First-principles data

Q: What does DFT-LDA give for t-phase (P42/nmc) Hf₀.₅Zr₀.₅O₂ with Al and Sc dopants on 6.25% and 6.25% of the cation sites and compensating vacancies on 3.12% of the O sublattice (stress-free, one quasi-random Hf14Zr14Al2Sc2O62 cell) (remark: not checked against measurements; the tetragonal cell is distorted, and is tetragonal only on average)?
A: The pseudocubic lattice parameter, shortest axis is 5.014 Å, the median of the three pseudocubic lattice parameters is 5.030 Å and the longest cell edge in the pseudocubic setting is 5.083 Å.

Q: What does r2SCAN meta-GGA give for t-phase (P42/nmc) HfO₂ with Gd and Si dopants on 6.25% and 3.12% of the cation sites and compensating vacancies on 1.56% of the O sublattice (stress-free, one quasi-random Hf29Gd2SiO63 cell) (remark: not checked against measurements; the tetragonal cell is distorted, and is tetragonal only on average)?
A: The pseudocubic lattice parameter, shortest axis is 5.090 Å, the median of the three pseudocubic lattice parameters is 5.110 Å and the longest cell edge in the pseudocubic setting is 5.167 Å.

Q: What does r2SCAN+rVV10 give for tetragonal (P42/nmc) ZrO2 with Ge on 6.25% of the cation sites (clamped to the polar phase's (001) plane at -2% biaxial strain, in its own lowest orientation, one quasi-random Zr30Ge2O64 cell) (remark: not checked against measurements)?
A: The pseudocubic lattice parameter, shortest axis is 4.941 Å, the median of the three pseudocubic lattice parameters is 5.119 Å and the longest cell edge in the pseudocubic setting is 5.190 Å.

Q: What does r2SCAN meta-GGA give for HfO₂ (Pbcn, SG 60) with boron at 6.25% of cation sites, charge neutrality being kept by oxygen vacancies at 1.56% of oxygen sites (stress-free, one quasi-random Hf30B2O63 cell) (remark: not checked against measurements)?
A: The pseudocubic lattice parameter, shortest axis is 4.889 Å, the median of the three pseudocubic lattice parameters is 5.198 Å and the longest cell edge in the pseudocubic setting is 5.744 Å.

Q: What does DFT (PBEsol) give for antipolar orthorhombic (Pbca) ZrO2 with Ti on 6.25% of the cation sites (clamped to the polar phase's (111) plane at -3% biaxial strain, in its own lowest orientation, one quasi-random Zr30Ti2O64 cell) (remark: not checked against measurements)?
A: The pseudocubic lattice parameter, shortest axis is 4.964 Å, the median of the three pseudocubic lattice parameters is 5.000 Å and the longest cell edge in the pseudocubic setting is 5.177 Å.

Q: What does DFT-LDA give for antipolar orthorhombic Pbca Hf₀.₅Zr₀.₅O₂ with cation fractions of 6.25% calcium and 6.25% tungsten (stress-free, one quasi-random Hf14Zr14Ca2W2O64 cell) (remark: not checked against measurements)?
A: The pseudocubic lattice parameter, shortest axis is 4.974 Å, the median of the three pseudocubic lattice parameters is 5.026 Å and the longest cell edge in the pseudocubic setting is 5.189 Å.

Q: What does DFT (PBEsol) give for polar orthorhombic (Pca21) Hf0.5Zr0.5O2 with Y on 6.25% of the cation sites and compensating vacancies on 1.56% of the O sites (clamped to the polar phase's (001) plane at -2% biaxial strain, in its own lowest orientation, one quasi-random Hf15Zr15Y2O63 cell) (remark: not checked against measurements)?
A: The pseudocubic lattice parameter, shortest axis is 4.949 Å, the median of the three pseudocubic lattice parameters is 5.148 Å and the longest cell edge in the pseudocubic setting is 5.276 Å.

Q: What does r2SCAN+rVV10 give for antipolar o-Hf₀.₅Zr₀.₅O₂ (Pbca) (clamped to the polar phase's (111) plane at +1% biaxial strain, in its own lowest orientation, one quasi-random Hf16Zr16O64 cell) (remark: not checked against measurements)?
A: The pseudocubic lattice parameter, shortest axis is 5.044 Å, the median of the three pseudocubic lattice parameters is 5.084 Å and the longest cell edge in the pseudocubic setting is 5.264 Å.

Task: estimate the r2SCAN+rVV10 result for polar orthorhombic (Pca21) HfO2 with Ti on 6.25% of the cation sites (clamped to the polar phase's (111) plane at +2% biaxial strain, in its own lowest orientation, one quasi-random Hf30Ti2O64 cell) (remark: not checked against measurements).
Answer: pseudocubic lattice parameter, shortest axis 5.036 Å, median of the three pseudocubic lattice parameters 5.058 Å and longest cell edge in the pseudocubic setting 5.285 Å

Q: What does DFT (PBEsol) give for tetragonal P42/nmc HfO₂ with Si substituting 6.25% of the cations (clamped to the polar phase's (111) plane at +1% biaxial strain, in its own lowest orientation, one quasi-random Hf30Si2O64 cell) (remark: not checked against measurements; the tetragonal cell is distorted, and is tetragonal only on average)?
A: The pseudocubic lattice parameter, shortest axis is 5.005 Å, the median of the three pseudocubic lattice parameters is 5.092 Å and the longest cell edge in the pseudocubic setting is 5.177 Å.

Q: What does DFT (PBEsol) give for monoclinic (P21/c) ZrO2 with Ge on 25% of the cation sites (stress-free, one quasi-random Zr24Ge8O64 cell) (remark: not checked against measurements; the monoclinic phase is strongly distorted)?
A: The pseudocubic lattice parameter, shortest axis is 5.026 Å, the median of the three pseudocubic lattice parameters is 5.036 Å and the longest cell edge in the pseudocubic setting is 5.358 Å.

Task: estimate the r2SCAN meta-GGA result for Al:HfO₂ in the antipolar Pbca phase, 6.25 cation% Al, with compensating V_O on 1.56% of O sites (clamped to the polar phase's (001) plane at -1% biaxial strain, in its own lowest orientation, one quasi-random Hf30Al2O63 cell) (remark: not checked against measurements).
Answer: pseudocubic lattice parameter, shortest axis 4.960 Å, median of the three pseudocubic lattice parameters 5.055 Å and longest cell edge in the pseudocubic setting 5.191 Å

Task: estimate the r2SCAN meta-GGA result for monoclinic ZrO₂ (P21/c) alloyed with Ti at 9.38% of the metal sites (stress-free, one quasi-random Zr29Ti3O64 cell) (remark: not checked against measurements).
Answer: pseudocubic lattice parameter, shortest axis 5.126 Å, median of the three pseudocubic lattice parameters 5.190 Å and longest cell edge in the pseudocubic setting 5.325 Å

Q: What does r2SCAN meta-GGA give for antipolar Pbca-ZrO₂ with 6.25% of the host cations replaced by cerium (clamped to the polar phase's (001) plane at -3% biaxial strain, in its own lowest orientation, one quasi-random Zr30Ce2O64 cell) (remark: not checked against measurements)?
A: The pseudocubic lattice parameter, shortest axis is 4.946 Å, the median of the three pseudocubic lattice parameters is 5.146 Å and the longest cell edge in the pseudocubic setting is 5.335 Å.

Q: What does DFT-LDA give for Sr:ZrO₂ in the antipolar Pbca phase, 9.38 cation% Sr, with compensating V_O on 4.69% of O sites (stress-free, one quasi-random Zr29Sr3O61 cell) (remark: not checked against measurements)?
A: The pseudocubic lattice parameter, shortest axis is 5.021 Å, the median of the three pseudocubic lattice parameters is 5.119 Å and the longest cell edge in the pseudocubic setting is 5.241 Å.

Q: What does r2SCAN+rVV10 give for monoclinic (P21/c) ZrO2 with S on 3.12% of the anion sites (stress-free, Zr32O62S2 cell) (remark: not checked against measurements)?
A: The pseudocubic lattice parameter, shortest axis is 5.143 Å, the median of the three pseudocubic lattice parameters is 5.244 Å and the longest cell edge in the pseudocubic setting is 5.288 Å.

Q: What does r2SCAN+rVV10 give for polar orthorhombic HfO₂ with Ce substituting for 6.25% of the cations (clamped to the polar phase's (001) plane at -1% biaxial strain, in its own lowest orientation, one quasi-random Hf30Ce2O64 cell) (remark: not checked against measurements)?
A: The pseudocubic lattice parameter, shortest axis is 4.996 Å, the median of the three pseudocubic lattice parameters is 5.107 Å and the longest cell edge in the pseudocubic setting is 5.199 Å.

Q: What does DFT-LDA give for Pb:Hf₀.₅Zr₀.₅O₂ in the antipolar Pbca phase, 6.25 cation% Pb, with compensating V_O on 3.12% of O sites (stress-free, one quasi-random Hf15Zr15Pb2O62 cell) (remark: not checked against measurements)?
A: The pseudocubic lattice parameter, shortest axis is 4.952 Å, the median of the three pseudocubic lattice parameters is 5.056 Å and the longest cell edge in the pseudocubic setting is 5.220 Å.

Task: estimate the DFT-LDA result for tetragonal (P42/nmc) Hf0.5Zr0.5O2 with Y on 3.12% of the cation sites and Ta on 3.12% of the cation sites (stress-free, one quasi-random Hf15Zr15YTaO64 cell) (remark: not checked against measurements).
Answer: pseudocubic lattice parameter, shortest axis 5.020 Å, median of the three pseudocubic lattice parameters 5.025 Å and longest cell edge in the pseudocubic setting 5.112 Å

Q: What does HSE06 hybrid DFT give for Er-doped monoclinic ZrO₂ (P21/c) with Er on 12.5% of cation sites and charge-compensating vacancies on 3.12% of O sites (stress-free, one quasi-random Zr28Er4O62 cell) (remark: not checked against measurements)?
A: The pseudocubic lattice parameter, shortest axis is 5.191 Å, the median of the three pseudocubic lattice parameters is 5.219 Å and the longest cell edge in the pseudocubic setting is 5.343 Å.

Task: estimate the r2SCAN+rVV10 result for Pca2₁ ZrO₂ (clamped to the polar phase's (001) plane at -2% biaxial strain, in its own lowest orientation) (remark: not checked against measurements).
Answer: pseudocubic lattice parameter, shortest axis 4.960 Å, median of the three pseudocubic lattice parameters 5.165 Å and longest cell edge in the pseudocubic setting 5.288 Å

Q: What does DFT (PBEsol) give for P42/nmc tetragonal ZrO₂, Mg on 3.12% of cation sites, compensating O vacancies on 1.56% of O sites (clamped to the polar phase's (111) plane at +2% biaxial strain, in its own lowest orientation, one quasi-random Zr31MgO63 cell) (remark: not checked against measurements; the tetragonal cell is distorted, and is tetragonal only on average)?
A: The pseudocubic lattice parameter, shortest axis is 5.103 Å, the median of the three pseudocubic lattice parameters is 5.107 Å and the longest cell edge in the pseudocubic setting is 5.211 Å.

Q: What does DFT-LDA give for Mg+W co-substituted ZrO₂ with the tetragonal P42/nmc structure (cation-site fractions: 3.12% Mg, 3.12% W) (stress-free, one quasi-random Zr30MgWO64 cell) (remark: not checked against measurements)?
A: The pseudocubic lattice parameter, shortest axis is 5.030 Å, the median of the three pseudocubic lattice parameters is 5.030 Å and the longest cell edge in the pseudocubic setting is 5.107 Å.

Task: estimate the HSE06 hybrid DFT result for monoclinic (P21/c) Hf₀.₅Zr₀.₅O₂ with Sc on 6.25% of cation sites and F on 3.12% of anion sites (stress-free, one quasi-random Hf15Zr15Sc2O62F2 cell) (remark: not checked against measurements).
Answer: pseudocubic lattice parameter, shortest axis 5.142 Å, median of the three pseudocubic lattice parameters 5.178 Å and longest cell edge in the pseudocubic setting 5.313 Å